DFT results

Within SevenNet-0 (machine-learned potential), InSc₃O₆ in Cm is found to have a compression modulus of 138 GPa. GaBP₂ in P3m1 was studied in DFT-PBEsol (remark: doubtful: the gap is so narrow that the bands may be inverted), where its orientationally averaged effective hole mass (harmonic average) equals 0.320 mₑ.